Simulation summary

amorphous WO3 with 4.1 OH per nm² (a model of tungsten's native oxide), reaction Hf(NO3)4 → Hf(NO3)3* + NO3*, 1.46 nm² cell, gas at 10 Pa / transition-state theory on rev-vdW-DF2//r²SCAN+rVV10 (remark: this method missed its lab check on sticking probabilities; one patch of a glass that a learned potential made; the product can fall back, so it assumes a further step that takes 1 s; the saddle covers only part of the step; with estimated vibrations) / common logarithm of the net per-site reaction rate in s⁻¹ at 150 °C, competition from other reactions ignored -3.2 / common logarithm of the net per-site reaction rate in s⁻¹ at 250 °C, competition from other reactions ignored -5.4 / common logarithm of the net per-site reaction rate in s⁻¹ at 350 °C, competition from other reactions ignored -6.9 / common logarithm of the net per-site reaction rate in s⁻¹ at 450 °C, competition from other reactions ignored -7.9